Within DFT (LDA), trigonal ZnCdMgO3 in P3m1, trigonal is found to have a formation energy of -1.81 eV/atom.